Simulation summary

Q: What does G0W0@r2SCAN give for monoclinic Ba4Sb2O9 (P21/c) (start: r²SCAN)?
A: The min. Eg^dir (G0W0, r2SCAN start) is 4.25 eV and the offset of the smallest direct gap above the band gap in G0W0 starting from r2SCAN is 0.00 eV.

Q: What does r²SCAN give for Sr3BiMn2Ti2O12 (Cc)?
A: The atomic volume is 11.7 Å^3/atom.

Q: What does GGA-PBEsol give for tetragonal Mn2FeS3 (P4/nmm)?
A: The formation energy is -0.52 eV atom⁻¹.

Task: estimate the r²SCAN result for tetragonal Lu4TiN5 (I4/m).
Answer: formation energy -1.97 eV atom⁻¹